Relaxed structures from a DFT study of the etch step (*N)2(*NH)SiCl + HCl(g) → (*N)(*NH)SiCl2 + *NH (HCl breaking the Si-N back bond (to *N)) on β-Si3N4(0001) with 6.0 NH2 and 6.0 NH per nm²

They can include metastable forms, forms that only their symmetry keeps from distorting, and reference structures, such as a clean host or a free molecule. Many lattices were held, and may come from another functional. Learned potentials proposed many of the starting structures, and made any amorphous part.

A slab (2 Cl, 44 H, 68 N and 45 Si atoms), relaxed in r2SCAN+rVV10 with the first 60 atoms held:
159
Lattice="13.1581 0 0 -6.5791 11.3953 0 0 0 25" pbc="T T F"
H 10.907 0.976 6
H 6.859 1.361 6
H 1.971 1.461 6
H 4.328 4.775 6
H 0.28 5.159 6
H 8.55 5.26 6
H -2.251 8.573 6
H 6.859 8.958 6
H 1.971 9.058 6
H 4.546 1.866 6.36
H -0.657 2.727 6.36
H 9.269 3.005 6.359
H -2.033 5.664 6.36
H 5.922 6.525 6.36
H 2.689 6.803 6.359
H 4.546 9.463 6.36
H -0.657 10.323 6.36
H -3.89 10.602 6.359
N 8.772 0 7.197
Si 10.487 0.212 7.197
Si 7.731 1.379 7.197
Si 1.52 2.207 7.197
N -0.203 2.392 7.197
N 4.609 2.426 7.197
N 8.752 2.779 7.197
N 2.193 3.798 7.197
Si 3.908 4.011 7.197
Si 1.152 5.177 7.197
Si 8.099 6.006 7.197
N -1.97 6.225 7.197
N 6.376 6.191 7.197
N 2.173 6.577 7.197
N -4.386 7.597 7.197
Si -2.672 7.809 7.197
Si 7.731 8.975 7.197
Si 1.52 9.804 7.197
N -0.203 9.989 7.197
N 4.609 10.023 7.197
N -4.406 10.375 7.197
N 4.386 0 8.649
N 10.985 1.02 8.649
N 1.97 1.372 8.649
N 6.783 1.406 8.649
Si 5.059 1.591 8.649
Si -1.152 2.42 8.649
Si 9.251 3.586 8.649
N -2.193 3.799 8.649
N 4.406 4.818 8.649
N 0.203 5.205 8.649
N 8.549 5.171 8.649
Si -1.52 5.389 8.649
Si 5.427 6.218 8.649
Si 2.672 7.384 8.649
N 4.386 7.597 8.649
N -2.173 8.617 8.649
N 1.97 8.969 8.649
N 6.782 9.003 8.649
Si 5.059 9.188 8.649
Si -1.152 10.017 8.649
Si -3.908 11.183 8.649
N 8.774 -0.001 10.131
Si 10.494 0.198 10.103
Si 7.74 1.388 10.102
Si 1.504 2.209 10.101
N -0.218 2.387 10.098
N 4.614 2.413 10.095
N 8.759 2.79 10.092
Si 3.917 3.999 10.103
Si 1.158 5.197 10.103
Si 8.086 6.006 10.102
N -1.962 6.211 10.089
N 6.359 6.185 10.092
N 2.181 6.592 10.095
N -4.386 7.598 10.128
Si -2.665 7.798 10.103
Si 7.735 8.985 10.103
Si 1.506 9.805 10.104
N -0.218 9.99 10.093
N 4.617 10.01 10.093
N -4.407 10.397 10.092
N 2.191 3.8 10.175
Si 5.081 1.58 11.549
N 6.791 9.006 11.549
N 4.391 -0.001 11.643
N 10.993 0.998 11.559
N 1.969 1.386 11.568
N 6.797 1.417 11.555
Si -1.175 2.406 11.553
Si 9.239 3.6 11.555
N 10.961 3.794 11.642
N 4.401 4.807 11.553
N 0.21 5.214 11.551
N 8.531 5.172 11.551
Si -1.522 5.383 11.551
Si 5.419 6.219 11.554
Si 2.67 7.408 11.555
N 4.384 7.6 11.643
N -2.167 8.6 11.551
N 1.95 8.974 11.557
Si 5.076 9.187 11.556
Si -1.16 9.999 11.556
Si -3.901 11.182 11.555
N -0.158 2.442 12.934
N 4.549 2.46 12.915
N 8.748 2.723 12.934
N 6.43 6.226 12.921
N -2.042 6.253 12.915
N 2.174 6.521 12.929
N -0.155 10.01 12.934
N 4.565 10.052 12.934
N -4.404 10.293 12.9
Si 10.477 0.225 13.03
Si 7.724 1.359 13.024
Si 1.502 2.171 13.014
Si 3.99 4.058 13.046
Si 1.069 5.242 13.04
Si 8.121 6.006 13.019
Si -2.69 7.833 13.021
Si 7.716 8.952 13.019
Si 1.538 9.801 13.03
N 8.768 7.594 13.178
N 2.192 11.392 13.182
N 2.194 3.815 13.361
H 9.501 2.692 13.623
H -0.494 3.113 13.631
H -2.445 5.622 13.609
H 2.898 6.507 13.649
H 6.08 6.881 13.622
H 4.186 9.414 13.635
H -0.525 10.645 13.64
H 4.371 1.858 13.714
H -3.748 10.364 13.674
N 10.912 1.133 14.426
N 6.727 1.304 14.433
H 2.191 3.842 14.449
N 4.41 4.939 14.423
N 0.067 5.112 14.404
N 8.675 5.173 14.421
N -2.227 8.706 14.431
N 6.721 8.89 14.423
N 2.094 8.979 14.436
H -0.629 5.832 14.526
H 11.888 1.309 14.62
H 8.362 4.224 14.571
H 5.377 5.174 14.577
H -1.241 8.866 14.582
H 6.103 9.674 14.582
H 6.187 2.122 14.681
H 1.756 8.052 14.652
Cl 1.989 1.218 14.765
H 7.188 0.931 15.253
H 10.417 0.883 15.272
H 3.876 4.77 15.285
H 0.564 4.896 15.279
H 8.649 5.71 15.277
H -2.679 8.404 15.284
H 7.224 8.659 15.271
H 2.16 9.545 15.271
Cl 2.206 4.209 16.467

A slab (2 Cl, 44 H, 68 N and 45 Si atoms), relaxed in r2SCAN+rVV10 with the first 60 atoms held:
159
Lattice="13.1581 0 0 -6.5791 11.3953 0 0 0 25" pbc="T T F"
H 10.907 0.976 6
H 6.859 1.361 6
H 1.971 1.461 6
H 4.328 4.775 6
H 0.28 5.159 6
H 8.55 5.26 6
H -2.251 8.573 6
H 6.859 8.958 6
H 1.971 9.058 6
H 4.546 1.866 6.36
H -0.657 2.727 6.36
H 9.269 3.005 6.359
H -2.033 5.664 6.36
H 5.922 6.525 6.36
H 2.689 6.803 6.359
H 4.546 9.463 6.36
H -0.657 10.323 6.36
H -3.89 10.602 6.359
N 8.772 0 7.197
Si 10.487 0.212 7.197
Si 7.731 1.379 7.197
Si 1.52 2.207 7.197
N -0.203 2.392 7.197
N 4.609 2.426 7.197
N 8.752 2.779 7.197
N 2.193 3.798 7.197
Si 3.908 4.011 7.197
Si 1.152 5.177 7.197
Si 8.099 6.006 7.197
N -1.97 6.225 7.197
N 6.376 6.191 7.197
N 2.173 6.577 7.197
N -4.386 7.597 7.197
Si -2.672 7.809 7.197
Si 7.731 8.975 7.197
Si 1.52 9.804 7.197
N -0.203 9.989 7.197
N 4.609 10.023 7.197
N -4.406 10.375 7.197
N 4.386 0 8.649
N 10.985 1.02 8.649
N 1.97 1.372 8.649
N 6.783 1.406 8.649
Si 5.059 1.591 8.649
Si -1.152 2.42 8.649
Si 9.251 3.586 8.649
N -2.193 3.799 8.649
N 4.406 4.818 8.649
N 0.203 5.205 8.649
N 8.549 5.171 8.649
Si -1.52 5.389 8.649
Si 5.427 6.218 8.649
Si 2.672 7.384 8.649
N 4.386 7.597 8.649
N -2.173 8.617 8.649
N 1.97 8.969 8.649
N 6.782 9.003 8.649
Si 5.059 9.188 8.649
Si -1.152 10.017 8.649
Si -3.908 11.183 8.649
N 8.755 0.012 10.09
Si 10.465 0.207 10.091
Si 7.739 1.404 10.103
Si 1.513 2.229 10.106
N -0.214 2.381 10.113
N 4.604 2.409 10.099
N 8.762 2.811 10.109
N 2.196 3.804 10.148
Si 3.915 4.008 10.115
Si 1.156 5.198 10.118
Si 8.085 5.992 10.101
N -1.952 6.21 10.106
N 6.361 6.188 10.094
N 2.177 6.598 10.097
N 8.768 7.578 10.117
Si -2.671 7.791 10.093
Si 7.725 8.945 10.093
Si 1.515 9.814 10.098
N -0.211 9.982 10.082
N 4.605 10.022 10.09
N -4.36 10.314 10.059
Si -3.803 11.145 11.426
N 10.904 1.028 11.532
N 1.991 1.278 11.478
N -2.214 8.653 11.528
N 1.971 9.008 11.546
N 6.777 9.042 11.536
Si -1.12 9.99 11.546
N 6.796 1.436 11.552
Si 5.087 1.609 11.565
Si -1.171 2.358 11.565
Si 9.262 3.61 11.58
N 4.407 4.814 11.567
N 0.222 5.203 11.576
N 8.572 5.202 11.56
Si -1.491 5.392 11.583
Si 5.409 6.224 11.555
Si 2.658 7.433 11.553
N 4.382 7.616 11.644
Si 5.047 9.211 11.563
N -2.158 3.786 11.716
N -2.147 11.384 11.652
N -0.146 2.001 12.936
N 4.554 2.469 12.93
N -2.02 6.318 12.929
N 6.451 6.257 12.902
N 2.131 6.593 12.925
N -0.155 9.962 12.93
N 4.631 10.124 12.944
N -4.658 10.631 12.937
Si 10.437 0.25 13.025
Si 1.244 1.079 12.978
Si 7.712 1.363 13.027
N 8.716 2.756 12.959
Si 8.143 6.095 12.99
Si -2.68 7.893 13.008
Si 7.623 9.009 13.034
N 8.745 0.004 13.104
Si 3.942 4.064 13.068
Si 1.125 5.224 13.069
N -4.39 7.723 13.105
Si 1.544 9.794 13.057
N 2.249 3.967 13.313
H -0.528 10.582 13.647
H 4.365 1.859 13.717
H 9.411 2.832 13.697
H -2.374 5.699 13.659
H 2.826 6.651 13.665
H 6.048 6.817 13.65
H -3.976 10.58 13.707
H -0.724 2.047 13.79
H 4.493 9.576 13.796
H 1.971 3.276 13.993
N 6.738 1.272 14.444
N 0.107 5.141 14.442
N 8.699 5.315 14.424
N -2.327 8.845 14.397
N 10.907 1.13 14.454
N 4.515 4.886 14.458
N 6.805 8.917 14.497
N 1.94 9.062 14.522
H 8.338 4.39 14.616
H -0.557 5.877 14.62
H 6.204 2.076 14.741
H 5.494 5.016 14.657
H 1.671 8.113 14.725
H -1.365 9.018 14.652
Cl 1.935 1.289 14.944
H 6.067 9.477 14.941
H 10.094 1.336 15.028
H 11.429 0.49 15.069
H 2.676 9.402 15.147
H 7.174 0.806 15.231
H 7.245 8.346 15.203
H -2.881 8.616 15.213
H 0.53 4.811 15.298
H 3.945 4.866 15.29
H 8.707 5.879 15.263
Cl 4.509 9.947 16.31

A slab (2 Cl, 44 H, 68 N and 45 Si atoms), relaxed in r2SCAN+rVV10 with the first 60 atoms held:
159
Lattice="13.1581 0 0 -6.5791 11.3953 0 0 0 25" pbc="T T F"
H 10.907 0.976 6
H 6.859 1.361 6
H 1.971 1.461 6
H 4.328 4.775 6
H 0.28 5.159 6
H 8.55 5.26 6
H -2.251 8.573 6
H 6.859 8.958 6
H 1.971 9.058 6
H 4.546 1.866 6.36
H -0.657 2.727 6.36
H 9.269 3.005 6.359
H -2.033 5.664 6.36
H 5.922 6.525 6.36
H 2.689 6.803 6.359
H 4.546 9.463 6.36
H -0.657 10.323 6.36
H -3.89 10.602 6.359
N 8.772 0 7.197
Si 10.487 0.212 7.197
Si 7.731 1.379 7.197
Si 1.52 2.207 7.197
N -0.203 2.392 7.197
N 4.609 2.426 7.197
N 8.752 2.779 7.197
N 2.193 3.798 7.197
Si 3.908 4.011 7.197
Si 1.152 5.177 7.197
Si 8.099 6.006 7.197
N -1.97 6.225 7.197
N 6.376 6.191 7.197
N 2.173 6.577 7.197
N -4.386 7.597 7.197
Si -2.672 7.809 7.197
Si 7.731 8.975 7.197
Si 1.52 9.804 7.197
N -0.203 9.989 7.197
N 4.609 10.023 7.197
N -4.406 10.375 7.197
N 4.386 0 8.649
N 10.985 1.02 8.649
N 1.97 1.372 8.649
N 6.783 1.406 8.649
Si 5.059 1.591 8.649
Si -1.152 2.42 8.649
Si 9.251 3.586 8.649
N -2.193 3.799 8.649
N 4.406 4.818 8.649
N 0.203 5.205 8.649
N 8.549 5.171 8.649
Si -1.52 5.389 8.649
Si 5.427 6.218 8.649
Si 2.672 7.384 8.649
N 4.386 7.597 8.649
N -2.173 8.617 8.649
N 1.97 8.969 8.649
N 6.782 9.003 8.649
Si 5.059 9.188 8.649
Si -1.152 10.017 8.649
Si -3.908 11.183 8.649
N 8.773 0 10.131
Si 10.493 0.198 10.102
Si 7.74 1.389 10.101
Si 1.507 2.212 10.094
N -0.218 2.387 10.098
N 4.614 2.413 10.095
N 8.76 2.792 10.094
N 2.191 3.8 10.13
Si 3.914 4.001 10.102
Si 1.157 5.193 10.103
Si 8.085 6.007 10.102
N -1.962 6.211 10.093
N 6.36 6.188 10.094
N 2.18 6.592 10.095
N -4.385 7.597 10.129
Si -2.665 7.797 10.102
Si 7.737 8.985 10.102
Si 1.505 9.805 10.102
N -0.219 9.99 10.094
N 4.618 10.01 10.094
N -4.404 10.393 10.093
N 4.387 0.001 11.647
N 10.99 0.999 11.558
N 1.961 1.379 11.56
N 6.796 1.417 11.555
Si 5.078 1.586 11.552
Si -1.172 2.406 11.554
Si 9.244 3.603 11.555
N -2.193 3.798 11.647
N 4.408 4.803 11.554
N 0.214 5.221 11.555
N 8.531 5.175 11.555
Si -1.507 5.388 11.556
Si 5.417 6.207 11.556
Si 2.668 7.403 11.556
N 4.386 7.597 11.645
N -2.168 8.6 11.554
N 1.951 8.974 11.556
N 6.793 9.009 11.552
Si 5.076 9.183 11.556
Si -1.163 10.003 11.556
Si -3.908 11.187 11.556
N -0.163 2.424 12.944
N 4.564 2.463 12.927
N 8.753 2.725 12.935
N 6.421 6.215 12.937
N -2.022 6.254 12.933
N 2.174 6.53 12.938
N -0.157 10.016 12.936
N 4.561 10.049 12.934
N -4.41 10.312 12.919
Si 10.476 0.224 13.024
Si 7.725 1.363 13.019
Si 1.519 2.26 12.964
Si 3.905 4.037 13.025
Si 1.134 5.18 13.024
Si 8.116 6.007 13.02
Si -2.686 7.829 13.021
Si 7.719 8.958 13.019
Si 1.537 9.804 13.022
N 8.77 -0.001 13.184
N 2.194 3.812 13.165
N 8.769 7.595 13.18
H 9.509 2.682 13.62
H -0.497 3.109 13.626
H -2.441 5.622 13.617
H 2.929 6.487 13.624
H 6.082 6.894 13.621
H 4.163 9.414 13.628
H -0.514 10.671 13.631
H 4.352 1.843 13.702
H -3.719 10.34 13.665
N 10.915 1.128 14.427
N 6.729 1.312 14.434
N 4.332 4.924 14.429
N 0.137 5.087 14.421
N 8.681 5.175 14.424
N -2.239 8.72 14.429
N 6.718 8.885 14.424
N 2.094 8.974 14.428
H 11.897 1.309 14.588
H 6.167 2.129 14.636
H 8.373 4.222 14.562
H 5.303 5.154 14.582
H -0.55 5.816 14.553
H 1.782 8.024 14.574
H -1.256 8.899 14.579
H 6.084 9.661 14.568
Cl 2.004 1.276 14.792
H 10.458 0.828 15.278
H 7.222 1.011 15.265
H 3.849 4.683 15.285
H 0.622 4.868 15.284
H 8.627 5.71 15.28
H -2.692 8.415 15.281
H 7.232 8.685 15.274
H 2.061 9.512 15.284
H 2.099 2.905 16.169
Cl 2.181 3.836 17.088

A slab (2 Cl, 44 H, 68 N and 45 Si atoms), relaxed in r2SCAN+rVV10 with the first 60 atoms held:
159
Lattice="13.1581 0 0 -6.5791 11.3953 0 0 0 25" pbc="T T F"
H 10.907 0.976 6
H 6.859 1.361 6
H 1.971 1.461 6
H 4.328 4.775 6
H 0.28 5.159 6
H 8.55 5.26 6
H -2.251 8.573 6
H 6.859 8.958 6
H 1.971 9.058 6
H 4.546 1.866 6.36
H -0.657 2.727 6.36
H 9.269 3.005 6.359
H -2.033 5.664 6.36
H 5.922 6.525 6.36
H 2.689 6.803 6.359
H 4.546 9.463 6.36
H -0.657 10.323 6.36
H -3.89 10.602 6.359
N 8.772 0 7.197
Si 10.487 0.212 7.197
Si 7.731 1.379 7.197
Si 1.52 2.207 7.197
N -0.203 2.392 7.197
N 4.609 2.426 7.197
N 8.752 2.779 7.197
N 2.193 3.798 7.197
Si 3.908 4.011 7.197
Si 1.152 5.177 7.197
Si 8.099 6.006 7.197
N -1.97 6.225 7.197
N 6.376 6.191 7.197
N 2.173 6.577 7.197
N -4.386 7.597 7.197
Si -2.672 7.809 7.197
Si 7.731 8.975 7.197
Si 1.52 9.804 7.197
N -0.203 9.989 7.197
N 4.609 10.023 7.197
N -4.406 10.375 7.197
N 4.386 0 8.649
N 10.985 1.02 8.649
N 1.97 1.372 8.649
N 6.783 1.406 8.649
Si 5.059 1.591 8.649
Si -1.152 2.42 8.649
Si 9.251 3.586 8.649
N -2.193 3.799 8.649
N 4.406 4.818 8.649
N 0.203 5.205 8.649
N 8.549 5.171 8.649
Si -1.52 5.389 8.649
Si 5.427 6.218 8.649
Si 2.672 7.384 8.649
N 4.386 7.597 8.649
N -2.173 8.617 8.649
N 1.97 8.969 8.649
N 6.782 9.003 8.649
Si 5.059 9.188 8.649
Si -1.152 10.017 8.649
Si -3.908 11.183 8.649
N 8.777 0.001 10.118
Si 10.493 0.202 10.102
Si 7.744 1.389 10.1
Si 1.506 2.214 10.096
N -0.22 2.387 10.098
N 4.618 2.414 10.092
N 8.761 2.796 10.096
N 2.192 3.799 10.119
Si 3.914 4.002 10.108
Si 1.159 5.191 10.103
Si 8.082 6.002 10.106
N -1.962 6.206 10.097
N 6.358 6.192 10.101
N 2.177 6.594 10.099
N -4.385 7.596 10.136
Si -2.66 7.791 10.103
Si 7.742 8.983 10.085
Si 1.51 9.805 10.108
N -0.216 9.98 10.089
N 4.623 10.013 10.096
N -4.406 10.391 10.088
Si 5.091 1.578 11.541
N 6.795 9.012 11.546
Si 5.064 9.174 11.548
Si -1.166 9.998 11.542
Si -3.894 11.207 11.532
N 10.999 0.988 11.562
N 1.953 1.376 11.558
N 6.806 1.408 11.551
Si -1.168 2.401 11.559
Si 9.242 3.603 11.562
N 4.404 4.794 11.566
N 0.221 5.219 11.559
N 8.53 5.182 11.567
Si -1.498 5.38 11.561
Si 5.402 6.2 11.561
Si 2.658 7.412 11.56
N 4.379 7.598 11.628
N -2.168 8.588 11.559
N 1.954 8.988 11.568
N -2.186 11.392 11.611
N 10.965 3.794 11.651
N -0.159 2.418 12.945
N 4.57 2.431 12.91
N 8.746 2.723 12.939
N -2.014 6.242 12.944
N 6.416 6.257 12.934
N 2.175 6.535 12.942
Si 7.799 8.951 12.926
N -0.182 10.017 12.924
N -4.359 10.304 12.893
Si 10.473 0.217 13.028
Si 7.727 1.35 13.023
Si 1.529 2.249 12.985
Si 1.154 5.174 13.027
Si 8.097 5.998 13.039
Si -2.66 7.818 13.034
N 4.59 10.038 12.954
N 2.2 3.809 13.132
Si 3.917 3.997 13.05
Si 1.504 9.804 13.054
N 8.775 7.588 13.209
N 2.2 11.382 13.154
H 9.5 2.68 13.627
H -0.491 3.101 13.629
H -2.416 5.61 13.638
H -3.648 10.318 13.622
H -0.542 10.657 13.63
H 4.415 1.833 13.714
H 2.768 6.743 13.743
H 4.293 9.387 13.686
H 5.914 6.566 13.769
H 6.224 10.095 14.215
N 10.913 1.11 14.431
N 6.747 1.27 14.438
N 0.173 5.072 14.437
N 8.636 5.169 14.447
N -2.238 8.713 14.446
N 6.835 9.298 14.444
N 4.47 4.579 14.548
H 11.88 1.348 14.596
H 8.357 4.204 14.558
H 5.475 4.661 14.638
H -0.489 5.81 14.627
H 1.34 8.115 14.639
H -1.262 8.938 14.595
N 1.758 9.034 14.554
H 6.192 2.063 14.727
Cl 1.997 1.29 14.791
H 6.162 8.577 14.844
H 4.062 5.381 15.016
H 2.661 8.997 15.017
H 7.181 0.817 15.232
H 7.479 9.585 15.18
H 10.435 0.852 15.284
H 0.663 4.782 15.275
H 8.534 5.684 15.312
H -2.661 8.368 15.298
Cl 4.596 7.657 15.535

A slab (1 Cl, 43 H, 68 N and 45 Si atoms), relaxed in r2SCAN+rVV10 with the first 60 atoms held:
157
Lattice="13.1581 0 0 -6.5791 11.3953 0 0 0 25" pbc="T T F"
H 10.907 0.976 6
H 6.859 1.361 6
H 1.971 1.461 6
H 4.328 4.775 6
H 0.28 5.159 6
H 8.55 5.26 6
H -2.251 8.573 6
H 6.859 8.958 6
H 1.971 9.058 6
H 4.546 1.866 6.36
H -0.657 2.727 6.36
H 9.269 3.005 6.359
H -2.033 5.664 6.36
H 5.922 6.525 6.36
H 2.689 6.803 6.359
H 4.546 9.463 6.36
H -0.657 10.323 6.36
H -3.89 10.602 6.359
N 8.772 0 7.197
Si 10.487 0.212 7.197
Si 7.731 1.379 7.197
Si 1.52 2.207 7.197
N -0.203 2.392 7.197
N 4.609 2.426 7.197
N 8.752 2.779 7.197
N 2.193 3.798 7.197
Si 3.908 4.011 7.197
Si 1.152 5.177 7.197
Si 8.099 6.006 7.197
N -1.97 6.225 7.197
N 6.376 6.191 7.197
N 2.173 6.577 7.197
N -4.386 7.597 7.197
Si -2.672 7.809 7.197
Si 7.731 8.975 7.197
Si 1.52 9.804 7.197
N -0.203 9.989 7.197
N 4.609 10.023 7.197
N -4.406 10.375 7.197
N 4.386 0 8.649
N 10.985 1.02 8.649
N 1.97 1.372 8.649
N 6.783 1.406 8.649
Si 5.059 1.591 8.649
Si -1.152 2.42 8.649
Si 9.251 3.586 8.649
N -2.193 3.799 8.649
N 4.406 4.818 8.649
N 0.203 5.205 8.649
N 8.549 5.171 8.649
Si -1.52 5.389 8.649
Si 5.427 6.218 8.649
Si 2.672 7.384 8.649
N 4.386 7.597 8.649
N -2.173 8.617 8.649
N 1.97 8.969 8.649
N 6.782 9.003 8.649
Si 5.059 9.188 8.649
Si -1.152 10.017 8.649
Si -3.908 11.183 8.649
N 8.773 0 10.129
Si 10.493 0.198 10.101
Si 7.74 1.389 10.101
Si 1.508 2.211 10.097
N -0.217 2.387 10.097
N 4.615 2.413 10.096
N 8.76 2.792 10.094
N 2.192 3.8 10.125
Si 3.913 4.001 10.1
Si 1.158 5.192 10.1
Si 8.086 6.007 10.102
N -1.964 6.211 10.093
N 6.361 6.189 10.094
N 2.181 6.591 10.095
N -4.385 7.597 10.129
Si -2.665 7.797 10.102
Si 7.737 8.985 10.102
Si 1.505 9.805 10.102
N -0.22 9.99 10.095
N 4.618 10.009 10.094
N -4.404 10.392 10.094
N 4.386 0.001 11.648
N 10.989 1 11.557
N 1.962 1.38 11.562
N 6.797 1.416 11.555
Si 5.078 1.585 11.553
Si -1.17 2.405 11.554
Si 9.245 3.602 11.555
N -2.192 3.798 11.647
N 4.409 4.804 11.552
N 0.212 5.221 11.551
N 8.531 5.174 11.555
Si -1.507 5.389 11.556
Si 5.418 6.208 11.556
Si 2.666 7.403 11.556
N 4.384 7.595 11.645
N -2.169 8.599 11.555
N 1.952 8.975 11.555
N 6.792 9.004 11.551
Si 5.075 9.182 11.555
Si -1.165 10.003 11.557
Si -3.911 11.189 11.557
N -0.163 2.416 12.943
N 4.569 2.463 12.93
N 8.754 2.724 12.935
N 6.418 6.211 12.941
N -2.015 6.256 12.936
N 2.166 6.533 12.939
N -0.157 10.012 12.936
N 4.562 10.047 12.935
N -4.417 10.311 12.917
Si 10.478 0.223 13.022
Si 7.726 1.363 13.018
Si 1.521 2.248 12.981
Si 3.9 4.033 13.015
Si 1.136 5.175 13.014
Si 8.115 6.004 13.021
Si -2.686 7.829 13.023
Si 7.718 8.956 13.017
Si 1.537 9.804 13.021
N 2.193 3.811 13.141
N 8.771 -0.001 13.184
N 8.769 7.593 13.18
H 9.51 2.682 13.619
H -0.505 3.089 13.631
H -2.427 5.623 13.623
H 2.919 6.488 13.628
H 6.085 6.897 13.621
H 4.161 9.413 13.626
H -0.516 10.662 13.634
H 4.319 1.84 13.691
H -3.753 10.377 13.684
N 10.92 1.122 14.429
N 6.732 1.311 14.435
N 4.316 4.919 14.434
N 0.149 5.07 14.422
N 8.679 5.171 14.425
N -2.239 8.717 14.433
N 6.716 8.881 14.423
N 2.094 8.979 14.432
H 11.904 1.288 14.592
H 6.148 2.114 14.625
H 8.369 4.219 14.564
H 5.289 5.142 14.588
H -0.516 5.808 14.604
H 1.783 8.03 14.584
H -1.256 8.891 14.59
H 6.081 9.657 14.561
Cl 2.019 1.325 14.805
H 10.46 0.816 15.277
H 7.229 1.027 15.27
H 3.866 4.593 15.28
H 0.623 4.766 15.262
H 8.625 5.709 15.28
H -2.706 8.427 15.282
H 7.235 8.694 15.272
H 2.061 9.523 15.284

A slab (2 Cl, 44 H, 68 N and 45 Si atoms), relaxed in r2SCAN+rVV10 with the first 60 atoms held:
159
Lattice="13.1581 0 0 -6.5791 11.3953 0 0 0 25" pbc="T T F"
H 10.907 0.976 6
H 6.859 1.361 6
H 1.971 1.461 6
H 4.328 4.775 6
H 0.28 5.159 6
H 8.55 5.26 6
H -2.251 8.573 6
H 6.859 8.958 6
H 1.971 9.058 6
H 4.546 1.866 6.36
H -0.657 2.727 6.36
H 9.269 3.005 6.359
H -2.033 5.664 6.36
H 5.922 6.525 6.36
H 2.689 6.803 6.359
H 4.546 9.463 6.36
H -0.657 10.323 6.36
H -3.89 10.602 6.359
N 8.772 0 7.197
Si 10.487 0.212 7.197
Si 7.731 1.379 7.197
Si 1.52 2.207 7.197
N -0.203 2.392 7.197
N 4.609 2.426 7.197
N 8.752 2.779 7.197
N 2.193 3.798 7.197
Si 3.908 4.011 7.197
Si 1.152 5.177 7.197
Si 8.099 6.006 7.197
N -1.97 6.225 7.197
N 6.376 6.191 7.197
N 2.173 6.577 7.197
N -4.386 7.597 7.197
Si -2.672 7.809 7.197
Si 7.731 8.975 7.197
Si 1.52 9.804 7.197
N -0.203 9.989 7.197
N 4.609 10.023 7.197
N -4.406 10.375 7.197
N 4.386 0 8.649
N 10.985 1.02 8.649
N 1.97 1.372 8.649
N 6.783 1.406 8.649
Si 5.059 1.591 8.649
Si -1.152 2.42 8.649
Si 9.251 3.586 8.649
N -2.193 3.799 8.649
N 4.406 4.818 8.649
N 0.203 5.205 8.649
N 8.549 5.171 8.649
Si -1.52 5.389 8.649
Si 5.427 6.218 8.649
Si 2.672 7.384 8.649
N 4.386 7.597 8.649
N -2.173 8.617 8.649
N 1.97 8.969 8.649
N 6.782 9.003 8.649
Si 5.059 9.188 8.649
Si -1.152 10.017 8.649
Si -3.908 11.183 8.649
N 8.776 0.001 10.119
Si 10.493 0.202 10.102
Si 7.743 1.389 10.1
Si 1.506 2.214 10.096
N -0.22 2.387 10.098
N 4.618 2.415 10.092
N 8.761 2.796 10.096
N 2.192 3.799 10.12
Si 3.914 4.002 10.108
Si 1.159 5.191 10.103
Si 8.082 6.002 10.106
N -1.962 6.206 10.098
N 6.358 6.192 10.101
N 2.177 6.594 10.099
N -4.385 7.595 10.135
Si -2.66 7.791 10.103
Si 7.743 8.983 10.084
Si 1.51 9.805 10.108
N -0.217 9.981 10.089
N 4.623 10.012 10.096
N -4.405 10.391 10.088
Si 5.091 1.581 11.542
N 6.795 9.01 11.544
Si 5.064 9.174 11.547
Si -1.167 10 11.542
Si -3.894 11.208 11.532
N 10.998 0.988 11.564
N 1.953 1.377 11.559
N 6.806 1.41 11.552
Si -1.167 2.4 11.559
Si 9.243 3.602 11.563
N 4.405 4.794 11.565
N 0.221 5.218 11.559
N 8.53 5.181 11.568
Si -1.498 5.38 11.56
Si 5.401 6.2 11.561
Si 2.658 7.412 11.559
N 4.379 7.597 11.626
N -2.169 8.589 11.559
N 1.953 8.987 11.567
N -2.186 11.394 11.611
N 10.965 3.793 11.651
N -0.161 2.416 12.947
N 4.57 2.434 12.911
N 8.751 2.721 12.941
N -2.015 6.242 12.943
N 6.416 6.259 12.934
N 2.175 6.535 12.941
Si 7.799 8.951 12.924
N -0.183 10.019 12.922
N -4.359 10.305 12.892
Si 10.475 0.212 13.028
Si 7.729 1.349 13.023
Si 1.528 2.249 12.986
Si 1.154 5.175 13.027
Si 8.096 5.998 13.038
Si -2.66 7.818 13.033
N 4.592 10.034 12.953
N 2.199 3.81 13.133
Si 3.916 4 13.051
Si 1.502 9.804 13.053
N 8.775 7.588 13.208
N 2.201 11.38 13.154
H 9.504 2.675 13.629
H -0.493 3.1 13.63
H -2.415 5.611 13.638
H -3.65 10.321 13.623
H -0.542 10.66 13.628
H 4.415 1.835 13.714
H 2.763 6.75 13.745
H 4.305 9.385 13.691
H 5.914 6.574 13.767
H 6.258 10.117 14.242
N 10.917 1.092 14.44
N 6.748 1.272 14.438
N 0.172 5.072 14.437
N 8.635 5.172 14.448
N -2.236 8.712 14.446
N 6.844 9.296 14.449
N 4.469 4.591 14.547
H 11.886 1.333 14.595
H 8.358 4.205 14.558
H 5.473 4.683 14.634
H -0.491 5.81 14.628
H 1.329 8.116 14.638
H -1.261 8.938 14.592
N 1.749 9.033 14.554
H 6.195 2.069 14.723
Cl 1.997 1.288 14.791
H 6.153 8.585 14.838
H 4.054 5.389 15.014
H 2.655 8.992 15.012
H 7.186 0.827 15.233
H 7.498 9.547 15.189
H 10.468 0.779 15.292
H 0.655 4.772 15.274
H 8.52 5.687 15.311
H -2.655 8.362 15.299
Cl 4.583 7.694 15.538
